compound; case; functional; breaking tantalum–hydrogen bond distance [Å]; order of the breaking tantalum-hydrogen bond from Mayer analysis; breaking zinc–carbon bond distance [Å]; order of the breaking zinc-carbon bond from Mayer analysis; Ta-C distance (forming bond) [Å]; Mayer bond index for the forming Ta-C bond
transition state of the gas-phase ligand exchange TaH3Cp2 + Zn(C2H5)2 → TaH2(C2H5)Cp2 + ZnH(C2H5); on the singlet potential energy surface; ωB97X-D3(BJ); 1.85; 0.50; 2.34; 0.28; 2.42; 0.74